Calculated properties

With r²SCAN, we obtain for PaFeSi [Cmcm, orthorhombic] a Pa-6d N(EF) per eV per Pa atom of 0.24, a Pa-5f N(EF) per eV per Pa atom of 0.77, a Fe-3d N(EF) per eV per Fe atom of 0.59 and a Si-3p N(EF) per eV per Si atom of 0.27.
With r²SCAN, we obtain for Ca2Ru2Ga3 [C2/m] a Ca-3d N(EF) per eV per Ca atom of 0.18, a Ru-4d N(EF) per eV per Ru atom of 0.89, a Ga-4s N(EF) per eV per Ga atom of 0.037 and a Ga-4p N(EF) per eV per Ga atom of 0.33.
With r²SCAN, we obtain for Pt3P2 [C2/c, monoclinic] a Pt-5d N(EF) per eV per Pt atom of 0.20 and a P-3p N(EF) per eV per P atom of 0.21.
Calculations on Cr5Ir [Cmmm] with r²SCAN yield a Cr-3d N(EF) per eV per Cr atom of 0.52 and an Ir-5d N(EF) per eV per Ir atom of 0.80.
Calculations on CaLaAgSn [F-43m, cubic] with r²SCAN yield a Ca-3d N(EF) per eV per Ca atom of 0.22, a La-5d N(EF) per eV per La atom of 0.61, a La-4f N(EF) per eV per La atom of 0.10, an Ag-4d N(EF) per eV per Ag atom of 0.017, a Sn-5s N(EF) per eV per Sn atom of 0.021 and a Sn-5p N(EF) per eV per Sn atom of 0.13.
With r²SCAN, we obtain for LaOs4B4 [P42/n, tetragonal] a La-5d N(EF) per eV per La atom of 0.28, a La-4f N(EF) per eV per La atom of 0.18, an Os-5d N(EF) per eV per Os atom of 1.13 and a B-2p N(EF) per eV per B atom of 0.18.
With r²SCAN, we obtain for Y3Rh3Ga [Cmcm] an Y-4d N(EF) per eV per Y atom of 0.59, a Rh-4d N(EF) per eV per Rh atom of 0.34, a Ga-4s N(EF) per eV per Ga atom of 0.048 and a Ga-4p N(EF) per eV per Ga atom of 0.34.
Calculations on Pd2InSi [Pmmn, orthorhombic] with r²SCAN yield a Pd-4d N(EF) per eV per Pd atom of 0.14, an In-5s N(EF) per eV per In atom of 0.066, an In-5p N(EF) per eV per In atom of 0.30 and a Si-3p N(EF) per eV per Si atom of 0.33.
Calculations on L12 Pd3Pt [Pm-3m] with r²SCAN yield a Pd-4d N(EF) per eV per Pd atom of 1.25 and a Pt-5d N(EF) per eV per Pt atom of 1.36.
Calculations on Sc2Pd2Ga3Ge [Cm, monoclinic] with r²SCAN yield a Sc-3d N(EF) per eV per Sc atom of 0.53, a Pd-4d N(EF) per eV per Pd atom of 0.11, a Ga-4s N(EF) per eV per Ga atom of 0.016, a Ga-4p N(EF) per eV per Ga atom of 0.16, a Ge-4s N(EF) per eV per Ge atom of 0.016 and a Ge-4p N(EF) per eV per Ge atom of 0.13.
Calculations on Sr2Ir3ZnGe4 [P-4m2, tetragonal] with r²SCAN yield a Sr-4d N(EF) per eV per Sr atom of 0.51, an Ir-5d N(EF) per eV per Ir atom of 0.77, a Zn-3d N(EF) per eV per Zn atom of 0.019, a Ge-4s N(EF) per eV per Ge atom of 0.040 and a Ge-4p N(EF) per eV per Ge atom of 0.48.
Calculations on Pu2Se3 [Pnma, orthorhombic] with r2SCAN+rVV10 yield a Pu-6d N(EF) per eV per Pu atom of 0.008, a Pu-5f N(EF) per eV per Pu atom of 0.11 and a Se-4p N(EF) per eV per Se atom of 0.003.